crystal & space group & system & theory & remark & ³¹P A-tensor principal component of least magnitude [MHz] & middle principal phosphorus-31 HFC value by magnitude [MHz] & largest-magnitude eigenvalue of A(³¹P) [MHz] \\
\hline
zinc-blende GaP & F-43m & Zr on Ga's site, charge -1, spin 1, about Td symmetry, nucleus: P with 4 Ga at 2.35 to 2.36 Å, 5.98 Å from the atom with the most spin, mean of 12 alike & HSE06 hybrid DFT & the isotropic part lacks core polarization & 6.85 & 7.06 & 9.07 \\